Computed values

| compound | space group | system | theory | remark | theoretical band gap [eV] |
|---|---|---|---|---|---|
| trigonal ZrNbCGe | P-3m1 | (11-20)-oriented surface, 4.9 Å thick | HSE06 | - | 0.00 |
| cubic MnFe$_{4}$Ge$_{3}$ | Im-3m | - | HSE06 | - | 0.00 |
| tetragonal BaMn$_{2}$PAs | I4mm | (1 0 0)-oriented surface, 5.7 Å thick | PBEsol+DMFT | - | 0.00 |
| PbSn2ZnS4 | P1 | - | sX-LDA | - | 0.99 |
| trigonal SrMg$_{5}$P$_{4}$ | P-3m1 | (11-20)-oriented surface, 6.3 Å thick | HISS | - | 1.86 |
| IrNi4 | - | (100) film, about 8 Å thick ({310} on the underlying cubic axes) | HISS | - | 0.00 |
| monoclinic Au$_{2}$Rh$_{2}$Ge$_{2}$Se$_{5}$S$_{3}$ | Cm | - | TASK | - | 0.54 |
| NaLiCuF6 | P312 | (11-20) surface, 7.5 Å film | HSE06 | - | 0.62 |
| rhombohedral NaF$_{3}$ | R-3m | - | r2SCAN | - | 2.70 |
| Li4Al3GaSe8 | I-4m2 | - | HSE12 | - | 2.97 |
| La2PbO5 | Pbam | - | HISS | - | 3.24 |
| hexagonal Y$_{3}$CuAl$_{3}$Si$_{2}$ | P-62m | (10-10)-oriented surface, 11.9 Å thick | HISS | - | 0.00 |
| B19 VPt | - | (0 0 1)-oriented surface, 14.2 Å thick | r2SCAN | - | 0.00 |
| rhombohedral CaCoNi$_{2}$Ga$_{4}$ | R-3m | (11-20)-oriented surface, 10.0 Å thick | r²SCAN+rVV10 | - | 0.00 |
| monoclinic Co$_{4}$Fe$_{4}$PdPt$_{3}$Ni$_{4}$ | C2/m | - | HSE06 | - | 0.00 |
| monoclinic SbVO$_{4}$ | P2$_{1}$/c | (0 0 1)-oriented surface, 10.3 Å thick | HSE06 | not the ground state; doubtful | 0.97 |
| rhombohedral YZrP$_{2}$ | R-3m | (11-20)-oriented surface, 13.3 Å thick | HSE06 | - | 0.00 |
| CaIr2O6 | P-31m | (10-11) surface, 6.6 Å film | HSE06 | - | 1.19 |
| SnGeSSe | Pmmn | (100) surface, 9.9 Å film | HSE06 | - | 0.00 |
| trigonal Cd$_{3}$STe$_{2}$ | P3m1 | (11-20)-oriented surface, 8.9 Å thick | HISS | - | 2.52 |
| Hf3N | R-3c | - | HSE12s | - | 0.00 |
| orthorhombic SrPd$_{2}$Bi | Pna2$_{1}$ | (0 1 0)-oriented surface, 9.7 Å thick | PBEsol | - | 0.00 |
| Cu12AlGe3 | Im-3m | - | r2SCAN | - | 0.00 |
| monoclinic Sr$_{2}$ScAgTe$_{4}$ | P2/m | - | GW (G0W0 from r²SCAN) | - | 1.33 |